compound, space group, functional, volume [Å³ per atom]
intermetallic HfZr3Ni6, Cm, DFT-HSE06, 15